Formula	System	Method	Remark	Log10 of the uptake rate on W(110) over that on nitrided HfO2 (150 °C)	Log10 of the uptake rate on W(110) over that on nitrided HfO2 (250 °C)	Log10 of the uptake rate on W(110) over that on nitrided HfO2 (350 °C)
bare W(110) versus aminated monoclinic HfO2(001), with 3.8 bridging NH2 and 3.8 bridging OH per nm²	initial uptake of tetrakis(dimethylamido)hafnium with no inhibitor, gas-phase precursor at a pressure of 10 Pa	transition-state theory on optB88-vdW//r²SCAN+rVV10 (no better than guessing on published processes)	r2SCAN+rVV10 missed its lab check on sticking probabilities; first steps on ideal surfaces, not a film's selectivity; the slab has a lower form; this approach missed its lab check on selectivity; uptake on W(110) may be too high	0.0	0.1	1.2